Simulation summary

compound, space group, method, result
orthorhombic PtRh2V3, "Imma, no. 74", r2SCAN, mean Bader charge on vanadium atoms 1.08 e; mean Bader charge on rhodium atoms -0.99 e; mean Bader charge on platinum atoms -1.25 e
orthorhombic AuMnRbS2, "Cmme, no. 67", r²SCAN+rVV10, mean Bader charge on rubidium atoms 0.83 e; mean Bader charge on manganese atoms 1.15 e; mean Bader charge on gold atoms 0.00 e; mean Bader charge on sulfur atoms -0.99 e
NbSe2Cl2, P-1, r²SCAN+rVV10, mean Bader charge on niobium atoms 1.74 e; mean Bader charge on selenium atoms -0.24 e; mean Bader charge on chlorine atoms -0.63 e
CsCuPuSe3, Cmcm, r²SCAN+rVV10, mean Bader charge on cesium atoms 0.80 e; mean Bader charge on copper atoms 0.37 e; mean Bader charge on plutonium atoms 1.78 e; mean Bader charge on selenium atoms -0.98 e
orthorhombic Zn2MgCa2, "Cmmm, no. 65", r2SCAN, mean Bader charge on calcium atoms 1.31 e; mean Bader charge on magnesium atoms -0.05 e; mean Bader charge on zinc atoms -1.28 e
rhombohedral SnBi3K3S8, "R-3m, no. 166", r²SCAN+rVV10, mean Bader charge on potassium atoms 0.81 e; mean Bader charge on bismuth atoms 1.38 e; mean Bader charge on tin atoms 1.70 e; mean Bader charge on sulfur atoms -1.04 e
Mn4CrF10, R-3m, r²SCAN+U, mean Bader charge on manganese atoms 1.67 e; mean Bader charge on chromium atoms 1.64 e; mean Bader charge on fluorine atoms -0.83 e
hexagonal Sn2MnTa6, "P-62m, no. 189", r2SCAN, mean Bader charge on tantalum atoms 0.54 e; mean Bader charge on manganese atoms -1.12 e; mean Bader charge on tin atoms -1.07 e
Mg4Cu3Au, P4/mmm, r2SCAN, mean Bader charge on magnesium atoms 1.57 e; mean Bader charge on copper atoms -1.37 e; mean Bader charge on gold atoms -2.18 e
monoclinic Ga4Fe2Zr3, "C2/m, no. 12", r2SCAN, mean Bader charge on zirconium atoms 1.39 e; mean Bader charge on iron atoms -0.39 e; mean Bader charge on gallium atoms -0.85 e
hexagonal ZnRh6P4, "P-6m2, no. 187", r2SCAN, mean Bader charge on rhodium atoms -0.08 e; mean Bader charge on zinc atoms 0.64 e; mean Bader charge on phosphorus atoms -0.04 e
monoclinic PuBiBa2O6, "C2/m, no. 12", r²SCAN+U, mean Bader charge on barium atoms 1.59 e; mean Bader charge on bismuth atoms 1.96 e; mean Bader charge on plutonium atoms 2.54 e; mean Bader charge on oxygen atoms -1.28 e
MgCuAl, Fmmm, r2SCAN, mean Bader charge on magnesium atoms 1.49 e; mean Bader charge on copper atoms -1.99 e; mean Bader charge on aluminum atoms 0.50 e
monoclinic NpH2P2O6, "C2/m, no. 12", r²SCAN+rVV10, mean Bader charge on neptunium atoms 2.75 e; mean Bader charge on hydrogen atoms -0.57 e; mean Bader charge on phosphorus atoms 3.68 e; mean Bader charge on oxygen atoms -1.50 e
monoclinic GeH3SBr3, "Pc, no. 7", r²SCAN+rVV10, mean Bader charge on germanium atoms 0.98 e; mean Bader charge on hydrogen atoms 0.16 e; mean Bader charge on sulfur atoms 0.23 e; mean Bader charge on bromine atoms -0.56 e
Ni3Pt2Cu3, Pmmm, r2SCAN, mean Bader charge on nickel atoms 0.22 e; mean Bader charge on platinum atoms -0.69 e; mean Bader charge on copper atoms 0.24 e
orthorhombic C3H5N3O8, "Cmc21, no. 36", r²SCAN+rVV10, mean Bader charge on carbon atoms 0.37 e; mean Bader charge on hydrogen atoms 0.13 e; mean Bader charge on oxygen atoms -0.50 e; mean Bader charge on nitrogen atoms 0.75 e
cubic Pd7Sc4Ge6, "Im-3m, no. 229", r2SCAN, mean Bader charge on scandium atoms 1.64 e; mean Bader charge on palladium atoms -0.73 e; mean Bader charge on germanium atoms -0.24 e
Ca2Zn5Ge, Cmcm, r2SCAN, mean Bader charge on calcium atoms 1.38 e; mean Bader charge on zinc atoms -0.32 e; mean Bader charge on germanium atoms -1.17 e
tetragonal Au2AgV, "P4/mmm, no. 123", r2SCAN, mean Bader charge on vanadium atoms 1.14 e; mean Bader charge on silver atoms 0.13 e; mean Bader charge on gold atoms -0.63 e
tetragonal Ti2Te, "I4/mmm, no. 139", r2SCAN, mean Bader charge on titanium atoms 0.65 e; mean Bader charge on tellurium atoms -1.29 e
tetragonal Ga16Co3Zr4, "P4/mmm, no. 123", r2SCAN, mean Bader charge on zirconium atoms 1.39 e; mean Bader charge on cobalt atoms -0.55 e; mean Bader charge on gallium atoms -0.24 e
rhombohedral GaCu6, "R-3, no. 148", r2SCAN, mean Bader charge on copper atoms -0.03 e; mean Bader charge on gallium atoms 0.17 e
Y2Te2S, Ibam, r²SCAN+rVV10, mean Bader charge on yttrium atoms 1.92 e; mean Bader charge on tellurium atoms -1.26 e; mean Bader charge on sulfur atoms -1.34 e
monoclinic VSr2Cl6, "P21/c, no. 14", r²SCAN+U+rVV10, mean Bader charge on strontium atoms 1.64 e; mean Bader charge on vanadium atoms 1.43 e; mean Bader charge on chlorine atoms -0.79 e
hexagonal Pt2CaSi, "P6222, no. 180", r2SCAN, mean Bader charge on calcium atoms 1.47 e; mean Bader charge on platinum atoms -1.47 e; mean Bader charge on silicon atoms 1.47 e
trigonal NpPdSrO6, "P-31c, no. 163", r2SCAN, mean Bader charge on strontium atoms 1.70 e; mean Bader charge on palladium atoms 1.49 e; mean Bader charge on neptunium atoms 2.78 e; mean Bader charge on oxygen atoms -0.99 e
orthorhombic LaI3, "Cmcm, no. 63", r²SCAN+rVV10, mean Bader charge on lanthanum atoms 1.87 e; mean Bader charge on iodine atoms -0.62 e
monoclinic PdSr2Sb, "P21/m, no. 11", r²SCAN+rVV10, mean Bader charge on strontium atoms 1.34 e; mean Bader charge on palladium atoms -1.29 e; mean Bader charge on antimony atoms -1.38 e
monoclinic LaBa3S4, "P2/c, no. 13", r²SCAN+rVV10, mean Bader charge on barium atoms 1.37 e; mean Bader charge on lanthanum atoms 1.82 e; mean Bader charge on sulfur atoms -1.48 e
hexagonal GaCo3Mg2, "P63/mmc, no. 194", r2SCAN, mean Bader charge on magnesium atoms 1.58 e; mean Bader charge on cobalt atoms -0.87 e; mean Bader charge on gallium atoms -0.56 e
orthorhombic Pd7Ca2Si4, "Pmn21, no. 31", r2SCAN, mean Bader charge on calcium atoms 1.43 e; mean Bader charge on palladium atoms -0.67 e; mean Bader charge on silicon atoms 0.46 e